DFT results

[r2SCAN+rVV10] film of R-3m KNdTe₂ (0001) on R-3c Al₂O₃ (0001): work of separation = 0.830 J m⁻², shortest film–substrate distance = 2.45 Å, interfacial dipole = -2.02 eV